compound  symmetry  system  method  remark  result
YScSb2  No. 164  neutral interstitial Sb, simulation box of 36 atoms  HSE06  -  DOS near E_F (about ±0.4 eV) 0.192 states/eV per atom
SrLa2Sn2  No. 127  In substituting for Sn, site fraction 1/12  vdW-DF-cx  -  DOS near E_F (about ±0.4 eV) 0.836 states/eV per atom
Ru2Al3  No. 139  Cd substituting for Ru, site fraction 1/10  r2SCAN+SOC  -  DOS near E_F (about ±0.4 eV) 0.255 states/eV per atom
VB (vanadium monoboride)  No. 11  -  PBEsol  doubtful: it relaxed to a cell whose proportions differ from the given one's by over 8%  DOS near E_F (about ±0.4 eV) 0.324 states/eV per atom
Ba2IrRh3Ga10  No. 8  -  r2SCAN+SOC  -  DOS near E_F (about ±0.4 eV) 0.426 states/eV per atom
Pt5Zn  P4/mmm  Pd substituting for Pt (site 2 of 3), 1 in 20  SG4  -  DOS near E_F (about ±0.4 eV) 1.064 states/eV per atom
B8 aluminium phosphide  -  Fe substituting for Al, site fraction 1/18  r²SCAN  -  DOS near E_F (about ±0.4 eV) 0.192 states/eV per atom; spin polarization near the Fermi level -3.91 %; total spin magnetic moment of the cell 2.897 μB; max. atomic spin moment m_s 2.824 μB
CoAg7  No. 69  -  HSE06  -  DOS near E_F (about ±0.4 eV) 0.238 states/eV per atom; spin polarization near the Fermi level -4.26 %; max. atomic spin moment m_s 2.053 μB
damiaoite (PtIn2)  -  -  rSCAN  -  DOS near E_F (about ±0.4 eV) 0.366 states/eV per atom
RhAg7  No. 225  Zn substituting for Ag (next to 12 Ag), doped with 14.3% zinc  HSE06  -  DOS near E_F (about ±0.4 eV) 0.294 states/eV per atom
SrFe2P4  No. 139  S substituting for P, site fraction 1/16  r²SCAN  -  DOS near E_F (about ±0.4 eV) 0.521 states/eV per atom
D8m pentamolybdenum trisilicide  -  -  HSE06  -  DOS near E_F (about ±0.4 eV) 0.466 states/eV per atom
TiMo3Se3Te5  P1  -  rVV10  doubtful: it relaxed to a cell whose proportions differ from the given one's by over 8%  DOS near E_F (about ±0.4 eV) 0.494 states/eV per atom
Y6SiS5  C2/m  Bi substituting for Y (site 1 of 2), 1 in 18  r2SCAN+D3(BJ)-ATM  -  DOS near E_F (about ±0.4 eV) 0.325 states/eV per atom
RhPtAl2  No. 65  -  PBEsol  -  DOS near E_F (about ±0.4 eV) 0.317 states/eV per atom
Hf3Zn3N  No. 227  Y substituting for Hf, site fraction 1/12  optB88-vdW  doubtful: the average over energy may be far from the value at the Fermi level itself, and can even change the other way  DOS near E_F (about ±0.4 eV) 0.585 states/eV per atom
Hf4FeCu3  No. 47  Pd substituting for Cu (next to 4 Cu, 2 Fe and 8 Hf), site fraction 1/12  r²SCAN  doubtful: the cells may differ in a second way, such as a distortion that only some of them made, so their differences needn't come from the stated change  DOS near E_F (about ±0.4 eV) 0.714 states/eV per atom
TaWCo6  No. 25  -  r²SCAN  -  DOS near E_F (about ±0.4 eV) 0.826 states/eV per atom; spin polarization near the Fermi level -42.64 %; max. atomic spin moment m_s 1.297 μB
TiMoPd6  No. 25  neutral Pd vacancy (site 4 of 4), simulation box of 32 atoms  HSEsol  -  DOS near E_F (about ±0.4 eV) 0.514 states/eV per atom
Sc3ZrO  Pm-3m  neutral Sc-on-Zr antisite, 35-atom cell  HSE06  -  DOS near E_F (about ±0.4 eV) 1.038 states/eV per atom
Pt4Cu3  I4/mmm  Ga substituting for Pt (site 1 of 2), 1 in 20  TM  -  DOS near E_F (about ±0.4 eV) 0.831 states/eV per atom
Co4Ga3Ge  R3  Si substituting for Ge, 1 in 4  r2SCAN+rVV10  -  DOS near E_F (about ±0.4 eV) 0.571 states/eV per atom; spin polarization near the Fermi level -48.72 %; total spin magnetic moment of the cell 13.02 μB; max. atomic spin moment m_s 1.175 μB
Ni3AuInBi  No. 156  Pb substituting for In, site fraction 1/6  r²SCAN  -  DOS near E_F (about ±0.4 eV) 0.531 states/eV per atom
CePtZn  No. 62  -  r2SCAN+SOC  -  DOS near E_F (about ±0.4 eV) 1.762 states/eV per atom; max. atomic spin moment m_s 0.507 μB; largest orbital moment magnitude on any atom 0.234 μB
IrNiSi  F-43m  -  r2SCAN+SOC  -  DOS near E_F (about ±0.4 eV) 0.406 states/eV per atom
Y5S7  C2/m  -  HSE06  -  DOS near E_F (about ±0.4 eV) 0.121 states/eV per atom
Y3ZnAl2  No. 123  Si substituting for Al, site fraction 1/8  r²SCAN  -  DOS near E_F (about ±0.4 eV) 0.491 states/eV per atom
YPdSn  No. 157  -  v2-sregTM  -  DOS near E_F (about ±0.4 eV) 0.417 states/eV per atom
Sr3NiAl3Ge2  P-62m  -  v2-sregTM  -  DOS near E_F (about ±0.4 eV) 0.467 states/eV per atom
Ca4IrRh2PtSi4  No. 6  -  r²SCAN  -  DOS near E_F (about ±0.4 eV) 0.468 states/eV per atom; enthalpy of mixing ΔH_mix from the P21/m end members Ca2PtRhSi2 and Ca2IrRhSi2 -1.437 meV/atom
Mg8Pt2Bi3  No. 65  neutral Mg on the Pt site, simulation box of 26 atoms  HSE06  -  DOS near E_F (about ±0.4 eV) 0.304 states/eV per atom
Pd4CuIn3  No. 123  Cd substituting for Pd (8-fold site), site fraction 1/16  PBEsol  -  DOS near E_F (about ±0.4 eV) 0.337 states/eV per atom